Y₃MnFe₈ intermetallic in R3m
functional: DFT-r2SCAN
mean Bader basin volume (Y): 14.8 Å³
mean Bader basin volume (Mn): 15.6 Å³
mean Bader basin volume (Fe): 16.1 Å³

C₆H₄Cl₂N₂O₂ in P2₁/c
functional: r2SCAN+rVV10
mean Bader basin volume (C): 9.0 Å³
mean Bader basin volume (H): 3.9 Å³
mean Bader basin volume (O): 15.7 Å³
mean Bader basin volume (N): 12.0 Å³
mean Bader basin volume (Cl): 29.4 Å³

CaAg₄Al₈Si (calcium silver aluminum silicide) in P4mm
functional: DFT-r2SCAN
mean Bader basin volume (Ca): 14.5 Å³
mean Bader basin volume (Ag): 32.4 Å³
mean Bader basin volume (Al): 11.0 Å³
mean Bader basin volume (Si): 31.6 Å³

SrMgNiGe2 in I-4m2
functional: DFT-r2SCAN
mean Bader basin volume (Sr): 18.5 Å³
mean Bader basin volume (Mg): 6.1 Å³
mean Bader basin volume (Ni): 18.6 Å³
mean Bader basin volume (Ge): 27.9 Å³

La₃(BO₃)S₃ in P1̄
functional: DFT-r2SCAN
mean Bader basin volume (La): 19.9 Å³
mean Bader basin volume (B): 1.6 Å³
mean Bader basin volume (O): 14.7 Å³
mean Bader basin volume (S): 28.9 Å³

CaNi₄Ag intermetallic in F4̄3m
functional: DFT-r2SCAN
mean Bader basin volume (Ca): 11.4 Å³
mean Bader basin volume (Ni): 13.5 Å³
mean Bader basin volume (Ag): 18.0 Å³

Sc3Zn3C in Fd-3m
functional: DFT-r2SCAN
mean Bader basin volume (Sc): 11.4 Å³
mean Bader basin volume (Zn): 19.2 Å³
mean Bader basin volume (C): 19.6 Å³

BaMgAg₂Ga intermetallic in Imm2
functional: DFT-r2SCAN
mean Bader basin volume (Ba): 28.0 Å³
mean Bader basin volume (Mg): 8.9 Å³
mean Bader basin volume (Ag): 29.3 Å³
mean Bader basin volume (Ga): 28.8 Å³

Hf₄VN₄ (hafnium vanadium nitride) in I4/m
functional: DFT-r2SCAN
mean Bader basin volume (Hf): 12.5 Å³
mean Bader basin volume (V): 13.8 Å³
mean Bader basin volume (N): 11.7 Å³

LaRhGa intermetallic in Pnma
functional: DFT-r2SCAN
mean Bader basin volume (La): 21.9 Å³
mean Bader basin volume (Rh): 22.7 Å³
mean Bader basin volume (Ga): 17.9 Å³

Hg₆As₂ICl₂ in P1̄
functional: r2SCAN+rVV10
mean Bader basin volume (Hg): 27.3 Å³
mean Bader basin volume (As): 23.6 Å³
mean Bader basin volume (I): 43.8 Å³
mean Bader basin volume (Cl): 29.6 Å³

SrEuCl₂F₂ in P4mm
functional: DFT-r2SCAN
mean Bader basin volume (Sr): 16.8 Å³
mean Bader basin volume (Eu): 18.4 Å³
mean Bader basin volume (Cl): 28.1 Å³
mean Bader basin volume (F): 13.1 Å³

Cs₄BiSbCl₁₂ in I4₁/amd
functional: r2SCAN+rVV10
mean Bader basin volume (Cs): 36.5 Å³
mean Bader basin volume (Bi): 19.5 Å³
mean Bader basin volume (Sb): 12.3 Å³
mean Bader basin volume (Cl): 31.7 Å³

Nd₃Co₃Ga intermetallic in Cmcm
functional: DFT-r2SCAN
mean Bader basin volume (Nd): 22.3 Å³
mean Bader basin volume (Co): 19.3 Å³
mean Bader basin volume (Ga): 21.3 Å³

LaIrC (lanthanum iridium carbide) in P4₂/mmc
functional: DFT-r2SCAN
mean Bader basin volume (La): 20.3 Å³
mean Bader basin volume (Ir): 24.8 Å³
mean Bader basin volume (C): 12.2 Å³

YMgRh₂Si₂ (yttrium magnesium rhodium silicide) in P3̄m1
functional: DFT-r2SCAN
mean Bader basin volume (Y): 15.9 Å³
mean Bader basin volume (Mg): 4.8 Å³
mean Bader basin volume (Rh): 21.6 Å³
mean Bader basin volume (Si): 18.3 Å³

triclinic LVOP
functional: r2SCAN+U
mean Bader basin volume (Li): 3.3 Å³
mean Bader basin volume (V): 7.0 Å³
mean Bader basin volume (P): 2.7 Å³
mean Bader basin volume (O): 14.3 Å³

RaGa₂GeSe₆ in P1
functional: r2SCAN+rVV10
mean Bader basin volume (Ra): 32.8 Å³
mean Bader basin volume (Ga): 14.2 Å³
mean Bader basin volume (Ge): 15.4 Å³
mean Bader basin volume (Se): 32.2 Å³

Li₂SnSiS₄ in Cm
functional: DFT-r2SCAN
mean Bader basin volume (Li): 3.9 Å³
mean Bader basin volume (Sn): 25.8 Å³
mean Bader basin volume (Si): 5.7 Å³
mean Bader basin volume (S): 32.2 Å³

SrCa₂MgBr₈ (strontium calcium magnesium bromide) in P2/m
functional: r2SCAN+rVV10
mean Bader basin volume (Sr): 19.5 Å³
mean Bader basin volume (Ca): 13.9 Å³
mean Bader basin volume (Mg): 6.1 Å³
mean Bader basin volume (Br): 40.5 Å³

C16H15F6N2P in P-1
functional: r2SCAN+rVV10
mean Bader basin volume (C): 10.6 Å³
mean Bader basin volume (H): 6.2 Å³
mean Bader basin volume (P): 2.2 Å³
mean Bader basin volume (N): 11.1 Å³
mean Bader basin volume (F): 15.0 Å³

La₃Mg₄Ge₄ (lanthanum magnesium germanide) in Immm
functional: DFT-r2SCAN
mean Bader basin volume (La): 26.3 Å³
mean Bader basin volume (Mg): 8.7 Å³
mean Bader basin volume (Ge): 37.8 Å³

YRh₃Ge₂ (yttrium rhodium germanide) in P6₃/mmc
functional: DFT-r2SCAN
mean Bader basin volume (Y): 14.1 Å³
mean Bader basin volume (Rh): 17.9 Å³
mean Bader basin volume (Ge): 15.0 Å³

Mn₂Ge (manganese germanide) in P6₃/mmc
functional: DFT-r2SCAN
mean Bader basin volume (Mn): 12.4 Å³
mean Bader basin volume (Ge): 18.5 Å³